compound; symmetry; case; theory; remark; result
Cd2ZnSe2S; Cmc21; -; phonons at Γ and the response to a field (r2SCAN+rVV10); -; "static dielectric constant used in AMSET 9.4; effective polar optical phonon energy 29 meV"
CuZnGaSe3; C2221; -; r2SCAN+rVV10; -; "shear modulus μ 31 GPa; Young's modulus E 82 GPa"
dicalcium nitride (Ca2N); R-3m, No. 166; -; DFT-r2SCAN; -; "ρ 2.17 g/cm3; decomposition energy (negative if stable) -80 meV/atom; cohesive energy of the solid 3.88 eV atom⁻¹; electronic density of states at the Fermi level N(EF) 0.26 per eV per atom"
tristrontium aluminate (Sr3Al2O6); I4/mmm, No. 139; -; DFT-HSE06; -; total magnetic moment per atom 0.00 μ_B/atom
C3O2Zr8; C2/m, No. 12; -; DFT-r2SCAN; -; heat of formation -1.36 eV atom⁻¹
Ag2Br3 (silver bromide); R-3c, No. 167; -; G₀W₀@r2SCAN; -; "λ_IMFP of electrons at an energy of 5 eV (G0W0) 0.73 nm; G0W0 quasiparticle lifetime of holes 2 eV below the Fermi level 1.1 fs; inelastic mean free path (IMFP) of 2 eV holes from G₀W₀ 0.2 nm"
ordered Hf0.75Ti0.25N; R-3m, No. 166; -; r2SCAN, from the optical spectrum; -; plasma frequency of the Drude term 7.06 eV
NaIn2Ga; P4/mmm; -; DFT-PBEsol; -; total magnetic moment per atom 0.00 μ_B/atom
NaHgF3; R3c; -; BSE on r2SCAN; -; "X-ray linear dichroism (XLD) at the fluorine K edge 0.56 Mb; Bethe-Salpeter exciton binding energy Eb of the first F 1s absorption peak 0.7 eV"
MgZn2Se3; Cmc21; -; HSEsol; -; "electronic contribution to the dielectric constant 5.37; min. optical phonon freq. (Γ point) 54 1/cm; ω_max(Γ) with LO–TO splitting 315 1/cm"
LiCaNi2P2 (lithium calcium nickel phosphide); P-3m1, No. 164; -; r2SCAN+rVV10; -; "ρ 4.43 g/cm3; decomposition energy (negative if stable) 35 meV/atom; cohesive energy of the solid 4.33 eV atom⁻¹; electronic density of states at the Fermi level N(EF) 0.52 per eV per atom"
Ba-Au-Sn compound BaAu3Sn4; P4/mmm, No. 123; -; r2SCAN+rVV10; -; heat of formation -0.41 eV atom⁻¹
Mg2InN (magnesium indium nitride); P6_3/mmc, No. 194; -; DFT-HSE06; -; "HSE06 BTE mean free path Λ50 at 50% thermal conductivity accumulation at room temperature 11.9 nm; proportion of heat-carrying phonon scattering due to 4-phonon interactions at room temperature (Peierls-Boltzmann equation, HSE06 hybrid functional) 11.1 %; increase in lattice thermal conductivity on isotopic purification at room temperature (HSE06) 5.0 %"
Zr2SnN (zirconium tin nitride); P6_3/mmc, No. 194; (10-12) slab; DFT-r2SCAN; -; vacuum work function 3.57 eV
Ra2MgO3; Immm; -; r2SCAN+rVV10; -; heat of formation -2.55 eV atom⁻¹
eta2-AlCu (10-1); C2/m, No. 12; -; DFT-r2SCAN; -; E_surf 1.45 J/m2
Mg-Zr-Cu compound MgZr2Cu; P4mm, No. 99; -; DFT-r2SCAN; -; "ρ 5.63 g/cm3; decomposition energy (negative if stable) 33 meV/atom; cohesive energy of the solid 4.32 eV atom⁻¹; electronic density of states at the Fermi level N(EF) 0.48 per eV per atom"
Ca4MnS5; I-4; -; r2SCAN+rVV10, with HSE06's ε∞; -; static εr 6.2
Co6O24P7; P2_1/m, No. 11; -; r2SCAN+U; -; theoretical Eg 0.00 eV
ordered ZnTe0.8S0.2 (152); Imm2, No. 44; -; r2SCAN+rVV10; -; E_surf 0.45 J/m2
ordered MgTe0.75S0.25; Pmm2, No. 25; -; DFT-HSE06; -; "electronic contribution to the dielectric constant 4.73; min. optical phonon freq. (Γ point) 50 1/cm; ω_max(Γ) with LO–TO splitting 351 1/cm"
O7Si2V2; P-1, No. 2; -; Boltzmann equation in the hybrid HSE06; -; "κC/(κP + κC) at room temperature (phonon BTE, HSE06) 7.07 %; mode-averaged phonon linewidth normalized by frequency at room temperature with the HSE06 hybrid functional 2.5 %"
stannite-type CuGaSe4Zn2; -; temperature: 300; Boltzmann equation in the hybrid HSE06; -; "mean phonon thermal conductivity at room temperature from Boltzmann transport with the HSE06 hybrid functional 8.50 W/(m·K); HSE06-BTE phonon thermal conductivity at room temperature, minimised over all directions 8.12 W/(m·K); max-to-min anisotropy ratio of the phonon thermal conductivity at room temperature from HSE06 BTE calculations 1.14; average phonon linewidth-to-frequency ratio at room temperature from the Boltzmann transport equation with HSE06 1.43 %; κC/(κP + κC) at room temperature (phonon BTE, HSE06) 1.93 %"
GeInO2; R3m, No. 160; -; DFT-r2SCAN; -; heat of formation -1.23 eV atom⁻¹
Hf4GaSi; P4/mcc; (102) surface; DFT-r2SCAN; -; E_surf 2.28 J/m2
Dy-Al compound Dy3Al4; P-4m2, No. 115; -; DFT-r2SCAN; 4f moments left out; total magnetic moment per atom 0.00 μ_B/atom
Ti5MnSb2 (titanium manganese antimonide); I4/mcm, No. 140; -; DFT-r2SCAN; -; "ρ 6.31 g/cm3; decomposition energy (negative if stable) 4 meV/atom; cohesive energy of the solid 4.41 eV atom⁻¹; electronic density of states at the Fermi level N(EF) 0.93 per eV per atom"
ScCoGe (scandium cobalt germanide); Pnma, No. 62; -; DFT-r2SCAN; -; "C* value in CIELAB colour space 2; perceptual lightness L* 74; a* (CIE 1976 L*a*b*) 1; CIE 1976 colour parameter b* 2; smallest principal plasma frequency ħω_p 1.14 eV; middle principal plasma frequency normalised by the highest 0.87"
BWO (Bi2WO6); Aea2, No. 41; (110) slab; DFT-r2SCAN; -; E_surf 0.57 J/m2
RbScF4; Cmcm; -; the Bethe-Salpeter equation (on r2SCAN's bands, from G0W0's gap); -; theoretical energy of the lowest optically active exciton (with Eg from G0W0) 8.60 eV
Rb2CuSb (rubidium copper antimonide); Cmcm, No. 63; -; r2SCAN+rVV10; -; total magnetic moment per atom 0.00 μ_B/atom
Cd3Mg2S4Te; I-4m2, No. 119; -; a photodiode's simulation (drift-diffusion, with HSE06's gap and AMSET on r2SCAN's bands); -; "PD bandwidth 3.83 GHz; efficiency-bandwidth product 3.51 GHz; saturation current density J_sat 484.4 A/cm²; quantum efficiency at a wavelength of 670 nm 92 %"